DFT results

Task: estimate the HSE06 on r2SCAN geometries result for the deformation-type intrinsic stacking fault (I2) on (0001) in CdS (P6<sub>3</sub>mc) (2% biaxial compressive strain in the plane, periodic repeat of 48 Å) (remark: not checked against measurements).
Answer: calculated BGN 0.013 eV, valence band maximum relative to that of the perfect crystal 0.003 eV, ΔE<sub>c</sub> relative to the perfect crystal (positive = higher in energy) -0.011 eV and calculated bandgap of the fault-free crystal 2.153 eV